{"formula": "Sc1 Te2 (0001)", "sg": "P-3m1", "xc": "r²SCAN+rVV10", "surface energy [J/m²]": 0.20}
{"formula": "CsCl-type GdAl (210)", "xc": "r2SCAN", "remark": "perhaps lowered by a distortion", "surface energy [J/m²]": 1.23}